First-principles data

r2SCAN on HSE06 geometries predicts that Be on Al's site next to Hf on Al's site in wurtzite AlN [P63mc] (charge -1, spin 1/2, about C1 symmetry, nucleus: Al with 4 N at 1.87 to 1.90 Å, 5.36 Å from the atom with the most spin) (remark: the isotropic part lacks core polarization) has a ²⁷Al isotropic hyperfine coupling constant of 21.0 MHz and a b(²⁷Al) = (A∥ − A_iso)/2 of 0.98 MHz.
r2SCAN on HSE06 geometries gives a substitutional La impurity at the Al site paired with a substitutional C impurity at the O site in sapphire (Al2O3) (charge -1, spin 1/2, about C1 symmetry, nucleus: Al with 5 O at 1.89 to 2.04 Å and 1 C at 1.96 Å, 1.96 Å from the atom with the most spin) (remark: the isotropic part lacks core polarization) a ²⁷Al isotropic hyperfine coupling constant of -27.9 MHz and a b(²⁷Al) = (A∥ − A_iso)/2 of 1.69 MHz.